Q: What does PBE+D3 give for In₂Ca₂O₅ (space group Ima2, orthorhombic) (biaxial ε∥ = +1%, (001) plane) (remark: doubtful: the differences between the cells may be largely numerical noise or rounding)?
A: The electron effective mass is 0.32 m_0.

Task: estimate the DFT (PBEsol) result for SnSiO₄ (space group P2₁, monoclinic) (biaxially strained by -1.5% in the (010) plane, cell otherwise fixed).
Answer: electron effective mass 0.51 m_0

Task: estimate the DFT (PBE) result for TaScBa₂O₆ (space group Amm2, orthorhombic) (-0.5% strain applied along the [010] axis) (remark: doubtful).
Answer: electron effective mass 0.72 m_0

Task: estimate the mBJ result for PbCdS2 (space group P3m1).
Answer: electron effective mass 0.55 m_0

Q: What does DFT (PBE) give for ZnMgO₂ (space group P3m1, trigonal)?
A: The electron effective mass is 0.26 m_0.

Task: estimate the DFT (r2SCAN) result for SnGeO₄ (space group P-42₁m, tetragonal).
Answer: electron effective mass 0.22 m_0

Q: What does DFT (PBEsol) give for ScAlO3 (space group R32) (-1.5% biaxial strain in the (11-20) plane) (remark: doubtful)?
A: The electron effective mass is 1.74 m_0.

Q: What does DFT (PBEsol) give for HfO2 (space group Pca21) (+3% biaxial strain in the (001) plane, other dimensions held)?
A: The electron effective mass is 1.83 m_0.

Task: estimate the DFT (PBEsol) result for CuNa₂F₄ (space group P2₁/c, monoclinic) (biaxial ε∥ = -0.75%, (100) plane) (remark: doubtful).
Answer: electron effective mass 4.26 m_0

Q: What does DFT (LDA) give for WMoS2Se2 (space group P3m1) (+2% uniaxial strain along [11-20], other dimensions held) (remark: doubtful)?
A: The electron effective mass is 0.55 m_0.

Q: What does DFT (PBEsol) give for SnSi₉ (space group I-4, tetragonal) (remark: doubtful)?
A: The electron effective mass is 0.26 m_0.

Task: estimate the GFN1-xTB (tight binding) result for GeSi₅N₈ (space group Pm, monoclinic).
Answer: electron effective mass 0.89 m_0

Task: estimate the DFT (PBE) result for La2Zr2O7 (space group Fd-3m).
Answer: electron effective mass 0.95 m_0

Q: What does DFT (r2SCAN) give for BiLiO₃ (space group R-3c, rhombohedral) (at 5 GPa)?
A: The electron effective mass is 0.56 m_0.

Q: What does DFT (LDA) give for Al₄P₃As (space group I-42m, tetragonal) (biaxial ε∥ = +0.5%, (001) plane) (remark: doubtful)?
A: The electron effective mass is 0.31 m_0.

Task: estimate the DFT (PBE) result for cubic Gd₂O₃.
Answer: electron effective mass 1.36 m_0